DFT results

Pd$_{4}$Mo in I4/m, tetragonal, +3% biaxial strain in the (001) plane, other dimensions held by PBEsol → computed band gap 0.00 eV
TlK$_{2}$Br$_{3}$ in Immm, orthorhombic by r2SCAN (remark: without LO-TO splitting) → ω$_{max}$(Γ) 123 1/cm
Fe$_{7}$Ge in I4/mmm, tetragonal by SCAN → near-Fermi-level density of states (DOS, window half-width ≈ 0.2 eV) 0.558 states/eV per atom, degree of spin polarisation around E$_{F}$ -37.52 %, largest local magnetic moment (spin contribution) 2.810 μ_B
SnMg$_{3}$SeTe$_{3}$ in R3m, rhombohedral by PBEsol → volume per atom 25.9 Å³/atom
ZnMg$_{5}$ in Pmma, orthorhombic by HSE06 → computed band gap 0.00 eV
elemental chlorine (Cl) in Cmce, orthorhombic, at 6 GPa by rev-vdW-DF2 → computed direct gap E$_{g}$,dir 2.115 eV
MnFe2Al4 in R-3m, at 20 GPa by LDA (remark: doubtful) → magnetic moment 0.00 μB/atom
MnFeCo20Pd2 in Amm2 by SevenNet-0 (machine-learned potential) → volume per atom 11.3 Å³/atom
aluminium orthophosphate (AlPO$_{4}$) in Cmcm, orthorhombic by r2SCAN → θ$_{D}$^el 847.5 K; vs experiment: AlPO4 (α-quartz type, P3121): Debye temperature = 492.5 K (298 K, from elastic constants, ultrasonic pulse)
ScCuSeTe in R3m, rhombohedral by SCAN+rVV10 → enthalpy of formation -0.86 eV atom⁻¹
Ni$_{12}$Fe$_{3}$Mn in P4/mmm, tetragonal by PET-OMat-S (machine-learned potential) → enthalpy of formation -0.10 eV atom⁻¹
Al3N2As in Cmc21, +1.5% biaxial strain in the (001) plane by LDA → harmonic average of the effective mass of holes over crystal directions 0.998 mₑ
huanzalaite (magnesium wolframate) by r2SCAN+rVV10 → electron band mass 2.30 mₑ
C2H6N10S2 in P-1, +0.5% biaxial strain in the (001) plane by HSE06+BSE → lowest direct exciton binding energy 1.347 eV, energy of the lowest optically active exciton 2.159 eV
Co$_{3}$Si in Pmmn, orthorhombic by PBEsol → near-Fermi-level density of states (DOS, window half-width ≈ 0.2 eV) 1.174 states/eV per atom, degree of spin polarisation around E$_{F}$ -58.17 %, largest local magnetic moment (spin contribution) 1.119 μ_B, energy per atom referenced to the P63/mmc structure -12.90 meV/atom
GaPtTi in P6$_{3}$/mmc, hexagonal by rSCAN → enthalpy of formation -0.89 eV atom⁻¹